Calculated properties

Q: What does r²SCAN+rVV10//rev-vdW-DF2 give for H₂O₂* dissociation into OOH* + H* on the Mo(110) surface at an acac coverage of 2.3 nm⁻² (1.75 nm² cell, acac: acetylacetonate) (remark: the same calculation in rev-vdW-DF2 missed its lab check on clean surfaces' barriers; the layer has a lower arrangement that the search missed; only an estimate, as no saddle converged; a reactant or product has no intact minimum)?
A: The energy of the transition state relative to the gas-phase reactant is -0.42 eV.

Q: What does r²SCAN+rVV10//rev-vdW-DF2 give for CH₃CH₂OH* dissociation to CH₂CH₂OH* + H* on CH₂CHCHCH₂/Ru(0001) with 2.0 CH₂CHCHCH₂ species/nm² (1.02 nm² cell) (remark: the same calculation in rev-vdW-DF2 missed its lab check on clean surfaces' barriers; any barrier to entering the layer is left out)?
A: The energy of the transition state relative to the gas-phase reactant is 0.02 eV.

Q: What does rev-vdW-DF2 give for the reaction chd* → cyclo[CH2CHCHCHCHCH]* + H* on Ir(111) precovered with 1.9 hfac per nm² (1.61 nm² cell, chd: 1,3-cyclohexadiene, hfac: hexafluoroacetylacetonate) (remark: this method missed its lab check on clean surfaces' barriers; any barrier to entering the layer is left out)?
A: The energy of the transition state relative to the gas-phase reactant is -2.05 eV.